Simulation summary

Compound, Symmetry, System, Functional, Remark, Result
aluminum nitride, -, "magnesium–magnesium defect pair (Mg_Al–Mg_Al), charge -1, spin 1/2, about Cs symmetry, nucleus: N with 2 Al at 1.86 Å and 2 Mg at 2.07 to 2.14 Å, with the most spin", r2SCAN on HSE06 geometries, in a test radical the isotropic part was over 25% off the all-electron value, isotropic ¹⁴N hyperfine coupling a 33.6 MHz; axial ¹⁴N hyperfine coupling b (A∥ = a + 2b) 30.5 MHz
BN, F-43m, "Be on B's site next to Mg on B's site, charge -1, spin 1/2, about Cs symmetry, nucleus: N with 3 B at 1.53 to 1.54 Å and 1 Be at 1.67 Å, 2.42 Å from the atom with the most spin", HSE06, -, isotropic ¹⁴N hyperfine coupling a 12.8 MHz; axial ¹⁴N hyperfine coupling b (A∥ = a + 2b) 7.41 MHz; quadrupole coupling eQVzz/h of ¹⁴N -1.03 MHz; field-gradient asymmetry η 0.13; net spin on the atom (in its Voronoi cell) 0.121 electrons; net s spin on the atom (in its PAW sphere) 0.006 electrons